{"formula": "Ca2NbNi3As4", "sg": "C222", "case": "P substituting for As (site 3 of 3), 1 in 12", "xc": "r2SCAN meta-GGA", "DOS near EF (about ±0.4 eV) [states/eV per atom]": 0.463}
{"formula": "yttrium zirconium nitride (YZr3N4)", "sg": "Pm-3m", "case": "Hf(Zr), on 1 of 12 sublattice sites", "xc": "r2SCAN+SOC", "DOS near EF (about ±0.4 eV) [states/eV per atom]": 0.282}
{"formula": "Zr4S5SeTe2", "sg": "Pm", "case": "N(S) (site 5 of 5), on 1 of 15 sublattice sites", "xc": "r2SCAN meta-GGA", "DOS near EF (about ±0.4 eV) [states/eV per atom]": 0.133}
{"formula": "Zr2Sn intermetallic", "sg": "Pnma", "case": "Sn(Zr)^{0} (site 2 of 2), 24 atoms per supercell", "xc": "DFT (PBEsol)", "DOS near EF (about ±0.4 eV) [states/eV per atom]": 0.776}
{"formula": "YTi2Pd9 intermetallic", "sg": "P4/mmm", "xc": "v2-sregTM", "DOS near EF (about ±0.4 eV) [states/eV per atom]": 0.311}
{"formula": "titanium iron sulfide (Ti3FeS6)", "sg": "P-31c", "xc": "r2SCAN+rVV10", "DOS near EF (about ±0.4 eV) [states/eV per atom]": 0.474, "spin polarization near the Fermi level [%]": -39.41, "maximum site-projected spin moment [μ_B]": 3.436}
{"formula": "Ta", "sg": "Im-3m", "case": "Hf substituting for Ta, 1 in 32", "xc": "r2SCAN+SOC", "DOS near EF (about ±0.4 eV) [states/eV per atom]": 1.308}
{"formula": "NbWCo4 intermetallic", "sg": "P-3m1", "case": "Fe(Co) (site 1 of 3), on 1 of 24 sublattice sites", "xc": "HISS", "DOS near EF (about ±0.4 eV) [states/eV per atom]": 0.328, "spin polarization near the Fermi level [%]": 24.60, "total magnetic moment per cell [μ_B]": 53.49, "maximum site-projected spin moment [μ_B]": 3.457}
{"formula": "magnesium nickel telluride (MgNi2Te3)", "sg": "P6_322", "xc": "HISS", "DOS near EF (about ±0.4 eV) [states/eV per atom]": 0.374, "frequency of the highest optical mode at Γ in the computed cell [cm⁻¹]": 287.2}
{"formula": "Ti2Ta2Co intermetallic", "sg": "I4/mmm", "case": "Co(Ta)^{0}, 25 atoms per supercell", "xc": "WC", "remark": "doubtful: the average over energy may be far from the value at the Fermi level itself, and can even change the other way", "DOS near EF (about ±0.4 eV) [states/eV per atom]": 1.059}
{"formula": "indium telluride (In3Te4)", "sg": "R-3m", "case": "Sc(In) (site 1 of 2), Sc doping level: 16.7%", "xc": "r2SCAN meta-GGA", "DOS near EF (about ±0.4 eV) [states/eV per atom]": 0.315}
{"formula": "hafnium tungsten titanium silicide (HfW2TiSi4)", "sg": "Pm", "xc": "r2SCAN meta-GGA", "DOS near EF (about ±0.4 eV) [states/eV per atom]": 0.391}
{"formula": "infinite-layer CaCuO2", "xc": "r2SCAN+D4", "DOS near EF (about ±0.4 eV) [states/eV per atom]": 0.171}
{"formula": "Cu2Al3 intermetallic", "sg": "P-3m1", "case": "Nb(Al) (11-fold site), on 1 of 18 sublattice sites", "xc": "HSE06 hybrid DFT", "DOS near EF (about ±0.4 eV) [states/eV per atom]": 0.245}
{"formula": "titanium selenide (Ti3Se4)", "sg": "P6_3/m", "case": "N(Se) (6-fold site), N doping level: 12.5%", "xc": "DFT (PBEsol)", "DOS near EF (about ±0.4 eV) [states/eV per atom]": 0.604}
{"formula": "La2Pd4GaAl3 intermetallic", "sg": "C222", "case": "V(Pd)^{0} (site 1 of 3), 30 atoms per supercell", "xc": "HSE06 hybrid DFT", "DOS near EF (about ±0.4 eV) [states/eV per atom]": 0.481}
{"formula": "HfTiRh6 intermetallic", "sg": "P4/mmm", "xc": "vdW-DF-cx", "DOS near EF (about ±0.4 eV) [states/eV per atom]": 0.916}
{"formula": "vanadium silver telluride (V4AgTe8)", "sg": "I-4m2", "case": "S(Te) (4-fold site), on 1 of 16 sublattice sites", "xc": "DFT-LDA", "DOS near EF (about ±0.4 eV) [states/eV per atom]": 0.605, "spin polarization near the Fermi level [%]": 30.58, "total magnetic moment per cell [μ_B]": 12.22, "maximum site-projected spin moment [μ_B]": 1.942}
{"formula": "pyrochlore Y2Mo2O7", "xc": "HSE06 hybrid DFT", "DOS near EF (about ±0.4 eV) [states/eV per atom]": 0.040, "spin polarization near the Fermi level [%]": 100, "maximum site-projected spin moment [μ_B]": 1.298}
{"formula": "SrIr2In2", "sg": "P4/nmm", "case": "neutral Ir vacancy (4-fold site), 30-atom cell", "xc": "HSE06 hybrid DFT", "DOS near EF (about ±0.4 eV) [states/eV per atom]": 0.362}
{"formula": "titanium silicide (Ti2Si)", "sg": "P-62m", "xc": "HSE06 hybrid DFT", "DOS near EF (about ±0.4 eV) [states/eV per atom]": 0.422}
{"formula": "MgPt2In intermetallic", "sg": "P4/mmm", "case": "Fe(Pt), on 1 of 16 sublattice sites", "xc": "optB88-vdW", "DOS near EF (about ±0.4 eV) [states/eV per atom]": 0.362, "spin polarization near the Fermi level [%]": -10.34, "total magnetic moment per cell [μ_B]": 1.842, "maximum site-projected spin moment [μ_B]": 2.247}
{"formula": "Mg4RhAg3 intermetallic", "sg": "P4/mmm", "xc": "OFR2", "DOS near EF (about ±0.4 eV) [states/eV per atom]": 0.305}
{"formula": "yttrium rhodium platinum silicide (YRhPtSi2)", "sg": "I-4m2", "case": "V(Si)^{0}, 25 atoms per supercell", "xc": "r2SCAN meta-GGA", "DOS near EF (about ±0.4 eV) [states/eV per atom]": 0.469}
{"formula": "MgAuIn intermetallic", "sg": "F-43m", "case": "Cd(In), on 1 of 16 sublattice sites", "xc": "HSE06 hybrid DFT", "remark": "doubtful", "DOS near EF (about ±0.4 eV) [states/eV per atom]": 0.390}
{"formula": "Nb7Ru intermetallic", "sg": "I4/mmm", "xc": "DFT (PBEsol)", "DOS near EF (about ±0.4 eV) [states/eV per atom]": 0.863}
{"formula": "IrRuNi6Ge2Si6", "sg": "R3", "xc": "r2SCAN meta-GGA", "DOS near EF (about ±0.4 eV) [states/eV per atom]": 0.312, "enthalpy of mixing ΔH_mix from the R3 end members RuNi3GeSi3 and IrNi3GeSi3 [meV per atom]": -2.637}
{"formula": "Hf2Zr5MoC4N4", "sg": "Cm", "case": "far pair", "xc": "DFT (PBEsol)", "DOS near EF (about ±0.4 eV) [states/eV per atom]": 0.283}
{"formula": "Ti2CrIr intermetallic", "sg": "Fm-3m", "xc": "r2SCAN meta-GGA", "DOS near EF (about ±0.4 eV) [states/eV per atom]": 0.634, "spin polarization near the Fermi level [%]": -72.72, "maximum site-projected spin moment [μ_B]": 1.601}
{"formula": "InGa4P2N2Sb", "sg": "Imm2", "xc": "SCAN+rVV10", "DOS near EF (about ±0.4 eV) [states/eV per atom]": 0.157}
{"formula": "magnesium lanthanum cobalt carbide (MgLa2CoC)", "sg": "P4/mmm", "case": "V(Co)^{0}, 30 atoms per supercell", "xc": "HSE06 hybrid DFT", "DOS near EF (about ±0.4 eV) [states/eV per atom]": 0.545}
{"formula": "ruthenium zinc gallium germanide (Ru4Zn2GaGe)", "sg": "P4/mmm", "xc": "vdW-DF-C09", "DOS near EF (about ±0.4 eV) [states/eV per atom]": 1.001}